DFT results

α-Si3N4 [P31c], Ge substituting for N (site 2 of 4), 1 in 16
functional: revTPSS
remark: doubtful: it includes the strain energy of another functional's geometry
ΔE_sub: 6.76 eV

ordered Hf₀.₅Ti₀.₅SeTe [P3m1, no. 156]
functional: LDA
remark: doubtful
mean density of states in a window of roughly ±0.4 eV centred on EF: 0.314 states/eV per atom

A-type Y₂O₃ [P-3m1, no. 164], (0001)-oriented surface, 17.7 Å thick layer
functional: LDA
VBM depth below vacuum: 6.71 eV

BaAl₄ [I4/mmm, no. 139]
functional: GGA-PBE
mean density of states in a window of roughly ±0.2 eV centred on EF: 0.266 states/eV per atom

ordered NiSi₀.₇₅Ge₀.₂₅ [Pm, no. 6]
functional: MACE-MPA-0 (machine-learned potential)
ΔHf: -0.46 eV/atom

AlB₂N₂P [Cm, no. 8]
functional: r²SCAN+rVV10
bulk modulus: 83 GPa

HfNbS4 [P-3m1], Bi substituting for S (next to 3 Nb), 25% Bi
functional: r²SCAN+D3(BJ)
a-axis length: 3.518 Å
c-axis length: 12.68 Å
mean distance between the dopant and its 3 nearest neighbours: 3.019 Å
per-atom volume change ΔV/V0: 9.327 %

Mn₉Cu₃CN₂ [P-3m1, no. 164]
functional: GGA-PBE
mean density of states in a window of roughly ±0.4 eV centred on EF: 1.023 states/eV per atom
near-EF spin polarization: -8.05 %
largest atomic spin magnetic moment: 1.867 Bohr magnetons